Simulation summary

Compound & Symmetry & System & Functional & Remark & Result \\
\hline
tetragonal Ge2Mo & - & arsenic substituting for germanium, 1 in 18 & HSE12 & - & density of electronic states g(E) within roughly 0.4 eV on either side of the Fermi level 0.137 states/eV per atom \\
WC-type NTa & - & niobium substituting for tantalum, 25% Nb & LDA & - & density of electronic states g(E) within roughly 0.4 eV on either side of the Fermi level 0.094 states/eV per atom \\
CrPt3 & I4/mmm & Co substituting for Pt (site 1 of 2), 1 in 24 & HSE06 & - & density of electronic states g(E) within roughly 0.4 eV on either side of the Fermi level 0.670 states/eV per atom; spin polarization near the Fermi level 2.65 %; total spin magnetic moment of the cell 2.826 Bohr magnetons; maximum site-projected spin moment 3.456 Bohr magnetons \\
CuF3K & Pm-3m & aluminum substituting for copper, 1 in 7 & HSE06 & - & density of electronic states g(E) within roughly 0.4 eV on either side of the Fermi level 0.160 states/eV per atom \\
La2MgY & C2/m & - & r²SCAN+SOC & - & density of electronic states g(E) within roughly 0.4 eV on either side of the Fermi level 1.182 states/eV per atom \\
SeTeY2 & R3m & phosphorus substituting for selenium, 1 in 7 & HSE06 & - & density of electronic states g(E) within roughly 0.4 eV on either side of the Fermi level 0.224 states/eV per atom \\
LaPtCu4 & P-6m2 & Co substituting for Pt, 1 in 6 & HSE06 & - & density of electronic states g(E) within roughly 0.4 eV on either side of the Fermi level 0.380 states/eV per atom \\
Ru6TaTi & P4/mmm & palladium substituting for ruthenium (next to 8 Ru and 4 Ti), 1 in 24 & HSE06 & - & density of electronic states g(E) within roughly 0.4 eV on either side of the Fermi level 0.783 states/eV per atom \\
AlCo6Si & P4/mmm & neutral cobalt vacancy (next to 4 Al and 8 Co), 32-atom cell & PBEsol & - & density of electronic states g(E) within roughly 0.4 eV on either side of the Fermi level 1.273 states/eV per atom; spin polarization near the Fermi level -52.75 %; total spin magnetic moment of the cell 24.5 Bohr magnetons; maximum site-projected spin moment 1.550 Bohr magnetons \\
Al4C5Zr2 & R-3m & mercury substituting for aluminum (site 1 of 2), 25% Hg & MS2 & - & density of electronic states g(E) within roughly 0.4 eV on either side of the Fermi level 0.192 states/eV per atom \\
AgAuCu2 & Pmmm & neutral copper vacancy, 32-atom cell & optPBE-vdW & - & density of electronic states g(E) within roughly 0.4 eV on either side of the Fermi level 0.271 states/eV per atom \\
Ir3La2MnSi4 & C222 & germanium substituting for silicon (site 3 of 3), 1 in 12 & PBEsol & - & density of electronic states g(E) within roughly 0.4 eV on either side of the Fermi level 0.684 states/eV per atom; spin polarization near the Fermi level -12.87 %; total spin magnetic moment of the cell 6.783 Bohr magnetons; maximum site-projected spin moment 2.354 Bohr magnetons \\
Ba2Ga4Pd3Pt & C222 & - & HSE06 & doubtful: it relaxed to a cell whose proportions differ from the given one's by over 8% & density of electronic states g(E) within roughly 0.4 eV on either side of the Fermi level 0.427 states/eV per atom \\
C2CrTa & R-3m & - & PBEsol+SOC & - & density of electronic states g(E) within roughly 0.4 eV on either side of the Fermi level 0.575 states/eV per atom; maximum site-projected spin moment 1.704 Bohr magnetons; largest single-atom μ_orb (magnitude) 0.021 Bohr magnetons \\
Sb3Sc2TeY2 & Cmmm & - & SG4 & - & density of electronic states g(E) within roughly 0.4 eV on either side of the Fermi level 0.358 states/eV per atom \\
enargite-type Cu3S4Sb & - & gallium substituting for copper (site 2 of 2), 1 in 12 & LDA & doubtful: the average over energy may be far from the value at the Fermi level itself, and can even change the other way & density of electronic states g(E) within roughly 0.4 eV on either side of the Fermi level 0.336 states/eV per atom \\
CaPdAu & C2/m & - & HISS & - & density of electronic states g(E) within roughly 0.4 eV on either side of the Fermi level 0.267 states/eV per atom \\
S3SbSc4Te & Cm & - & HSE06 & - & density of electronic states g(E) within roughly 0.4 eV on either side of the Fermi level 0.250 states/eV per atom; mixing enthalpy with respect to C2/m Sc4SbTe4 and C2/m Sc4SbS4 12.15 meV/atom \\
ScNiGe & Pnma & - & r²SCAN & - & density of electronic states g(E) within roughly 0.4 eV on either side of the Fermi level 0.463 states/eV per atom \\
PtRu6Ta5 & C2/m & neutral tantalum vacancy (site 2 of 3), 24-atom cell & MS0 & - & density of electronic states g(E) within roughly 0.4 eV on either side of the Fermi level 0.583 states/eV per atom \\
B4Hf3Nb3 & Amm2 & - & PBEsol & - & density of electronic states g(E) within roughly 0.4 eV on either side of the Fermi level 0.605 states/eV per atom; mixing enthalpy with respect to P4/mbm Nb3B2 and P4/mbm Hf3B2 -10.32 meV/atom \\
InRh2Si & P4/mmm & neutral rhodium vacancy, 32-atom cell & AM05 & - & density of electronic states g(E) within roughly 0.4 eV on either side of the Fermi level 0.357 states/eV per atom \\
CaCu3O4 & Pm-3n & - & r²SCAN & - & density of electronic states g(E) within roughly 0.4 eV on either side of the Fermi level 0.394 states/eV per atom \\
Cr4InMoV6 & Immm & - & r²SCAN & - & density of electronic states g(E) within roughly 0.4 eV on either side of the Fermi level 0.835 states/eV per atom; mixing enthalpy with respect to Immm V6Cr5In and Immm V6Mo5In 14.87 meV/atom \\